1. TiMoNH (R3m), (11-20) surface, 8.9 Å film: LDA (remark: doubtful: it includes the strain energy of another functional's geometry) E_surf 2.9 J m⁻²